{"formula": "GeSi3C3Sn", "sg": "Cm, monoclinic", "xc": "DFT (LDA)", "ΔHf [eV per atom]": 0.32}
{"formula": "RbScO2", "sg": "P6_3/mmc, hexagonal", "case": "-2% axial strain in the [1-100] direction", "xc": "MS0", "calculated band gap [eV]": 4.07}